Simulation summary

harmonic transition-state theory on r²SCAN+rVV10//rev-vdW-DF2 run on surface reaction cyclo[CH₂CH₂CH₂CH₂CH](ads) → cyclo[CH₂CH₂CH₂CHCH](ads) + H(ads) on Ir(111) (remark: the same calculation in rev-vdW-DF2 missed its lab check on barriers) finished: log10 of the forward rate constant in s⁻¹ (200 °C) = 10.8, log10 of the forward rate constant in s⁻¹ (300 °C) = 11.2, log10 of the forward rate constant in s⁻¹ (400 °C) = 11.5, log10 of the backward rate constant in s⁻¹ (300 °C, per site at unit coverages) = 6.1
r²SCAN+rVV10 run on isolated slab of 8 cation layers cleaved from bulk Fm-3m fluorite CeO₂ parallel to (110), double-sided NH₃ adsorption, 1 per side per 42 Å² cell (remark: not checked against measurements) finished: spacing between cation layers 1 and 2 (counted from the surface, mean of both faces) = 1.694 Å, spacing between cation layers 2 and 3 (counted from the surface, mean of both faces) = 2.034 Å, spacing between cation layers 3 and 4 (counted from the surface, mean of both faces) = 1.864 Å, spacing between cation layers 4 and 5 (counted from the surface, mean of both faces) = 1.961 Å